Computed values

Sr3BO3As (No. 194) / strained cells' stresses (r2SCAN+rVV10) / AMSET input longitudinal modulus: 118 GPa
BeAg2SiTe4 (No. 82) / strained cells' stresses (r2SCAN+rVV10) / AMSET input longitudinal modulus: 79 GPa
PbBi2Se4 (R-3m) / strained cells' stresses (r2SCAN+rVV10) / AMSET input longitudinal modulus: 67 GPa
SnIn2CdP4 (No. 121), temperature: 300, bands: hse06, carriers: holes, doping: 19 / strained cells' stresses (r2SCAN+rVV10) / AMSET input longitudinal modulus: 113 GPa
Cu2ZnSiSe2S2 (Pc), temperature: 600, bands: hse06, carriers: holes, doping: 19 / strained cells' stresses (r2SCAN) / AMSET input longitudinal modulus: 123 GPa
chalcopyrite magnesium silicon phosphide / strained cells' stresses (r2SCAN) / AMSET input longitudinal modulus: 131 GPa
hexagonal potassium antimonide / strained cells' stresses (r2SCAN+rVV10) / AMSET input longitudinal modulus: 24 GPa
TlSbO3 (No. 148), temperature: 300, carriers: holes, doping: 19 / strained cells' stresses (r2SCAN+rVV10) / AMSET input longitudinal modulus: 78 GPa
Zn2LiF5 (No. 63) / strained cells' stresses (r2SCAN) / AMSET input longitudinal modulus: 106 GPa
kesterite CZGS (No. 82) / strained cells' stresses (r2SCAN+rVV10) / AMSET input longitudinal modulus: 136 GPa
Ag2HgSiSe2S2 (C2) / strained cells' stresses (r2SCAN) / AMSET input longitudinal modulus: 68 GPa
Lu2PbTe4 (No. 10), temperature: 600, carriers: electrons, doping: 19 / strained cells' stresses (r2SCAN+rVV10) / AMSET input longitudinal modulus: 73 GPa
ordered Hg0.25Zn0.75Te (No. 121), temperature: 600, bands: hse06, carriers: electrons, doping: 19 / strained cells' stresses (r2SCAN+rVV10) / AMSET input longitudinal modulus: 79 GPa
ordered Mg0.4Hg0.2Zn0.4Se (No. 119) / strained cells' stresses (r2SCAN+rVV10) / AMSET input longitudinal modulus: 84 GPa
ordered CuIn0.5Ga0.5S2 (No. 121) / strained cells' stresses (r2SCAN) / AMSET input longitudinal modulus: 122 GPa
CaZn2O3 (Cmc21) / strained cells' stresses (r2SCAN) / AMSET input longitudinal modulus: 159 GPa
In3ScS6 (No. 141), temperature: 900, bands: hse06, carriers: holes, doping: 19 / strained cells' stresses (r2SCAN) / AMSET input longitudinal modulus: 89 GPa
MgHgSeS (P3m1), temperature: 900, bands: hse06, carriers: electrons, doping: 19 / strained cells' stresses (r2SCAN+rVV10) / AMSET input longitudinal modulus: 76 GPa
Sn2BeMgP4 (No. 82), temperature: 900, carriers: electrons, doping: 19 / strained cells' stresses (r2SCAN+rVV10) / AMSET input longitudinal modulus: 124 GPa
CaB2C6 (Fmm2) / strained cells' stresses (r2SCAN+rVV10) / AMSET input longitudinal modulus: 260 GPa
ZnLa2O4 (No. 62) / strained cells' stresses (r2SCAN) / AMSET input longitudinal modulus: 146 GPa
In2CdSiAs4 (No. 121) / strained cells' stresses (r2SCAN+rVV10) / AMSET input longitudinal modulus: 106 GPa
wolframite InTaO4 (P2/c) / strained cells' stresses (r2SCAN) / AMSET input longitudinal modulus: 291 GPa
ordered Mg0.2Zn0.8Se (No. 156) / strained cells' stresses (r2SCAN) / AMSET input longitudinal modulus: 95 GPa